Simulation summary

Q: What does HSE06+D3(BJ)//r2SCAN+rVV10 give for one Mn atom adsorbed on Si(111) with each topmost Si atom capped by a single F (remark: the same calculation in r2SCAN+rVV10 missed its lab check on metal adatoms; the program warned about an electronic state; functionals disagree on its spin; an idealized termination)?
A: The adatom binding energy relative to the free atom (negative = bound) is -0.795 eV.

Q: What does r2SCAN+rVV10 give for an isolated Os adatom on a 1T-HfS2 monolayer (remark: this method missed its lab check on metal adatoms)?
A: The adatom binding energy relative to the free atom (negative = bound) is -4.958 eV.